Calculated properties

| Compound | Space group | Theory | K0 [GPa] |
|---|---|---|---|
| Al4AsP3 | #6 | PBE | 70 |
| PdNi | Pmmn | PET-OMat-S (machine-learned potential) | 178 |